Compound & Symmetry & Functional & Result \\
\hline
Cs2Hg2SnCl4 & I4/mmm & r²SCAN+rVV10 & number of electrons in occupied 5p states per Cs atom 6.0; occupied Cs 5p band center relative to the Fermi level -8.89 eV; number of electrons in occupied 5d states per Hg atom 10; occupied Hg 5d band center relative to the Fermi level -6.90 eV; number of electrons in occupied 5s states per Sn atom 1.8; occupied Sn 5s band center relative to the Fermi level -6.33 eV \\
BiIrF8 & P21/m & r²SCAN+rVV10 & C11 53.1 GPa; C12 18.4 GPa; C13 34.4 GPa; C22 48.9 GPa; C23 24.5 GPa; C33 71.4 GPa \\